Computed values

Q: What does r²SCAN give for Ca4Pd3AuAl4Ge4 (space group R3m, no. 160) (remark: doubtful)?
A: The energy of mixing from CaPdAlGe and CaAuAlGe in the R3m structure is -7.253 meV/atom.